First-principles data

- CsLa$_{3}$O$_{2}$N$_{2}$ (No. 8): r²SCAN+rVV10 volume per atom 20 A^3/atom